| crystal | system | theory | remark | quadrupole coupling C_Q of ⁶⁷Zn [MHz] |
|---|---|---|---|---|
| InGaZnO4 in a low-density amorphous state at 5.53 g/cm³ | Zn atom (bonded to 4 O at 1.85 to 2.12 Å), quenched, defect-free, sample ID 4 | r2SCAN with semicore states | such values missed their lab check; a learned potential made the glass | 30.3 |